1. trigonal In5AlN2As4 in P3m1, neutral H_i defect, 36-site supercell: DFT-r2SCAN maximum change in position of a host atom 0.700 Å
2. trigonal Hf6BGe2 in P31m, neutral v_Hf defect (14-fold site), 27-site supercell: DFT-r2SCAN maximum change in position of a host atom 0.101 Å
3. hexagonal intermetallic Pt5Al in P-62m, neutral H_i defect, 36-site supercell: DFT-r2SCAN maximum change in position of a host atom 0.156 Å
4. trigonal Nb3TiC2Ge2 in P3m1, neutral Ti_i defect, 32-site supercell: DFT-r2SCAN maximum change in position of a host atom 1.883 Å
5. Ag2HgBr4 in I-42m, neutral Ar interstitial, 35-atom cell: DFT-r2SCAN maximum change in position of a host atom 1.594 Å
6. tetragonal intermetallic RhIn2 in I4/mcm, neutral B_i defect, 24-site supercell: DFT-r2SCAN maximum change in position of a host atom 0.740 Å
7. tetragonal barium titanium ruthenium oxide (Ba2TiRuO6) in I4/mmm, neutral O_i defect, 30-site supercell: DFT-r2SCAN maximum change in position of a host atom 0.478 Å
8. monoclinic barium platinum arsenide (Ba2Pt8As) in Cm, neutral As_Pt defect (next to 1 As), 33-site supercell: DFT-r2SCAN maximum change in position of a host atom 0.187 Å